Simulation summary

Compound  Symmetry  Method  Surface formation energy [J m-2]
tetragonal Sr$_{4}$As$_{2}$O(103)  I4/mmm, #139  r2SCAN+rVV10  0.86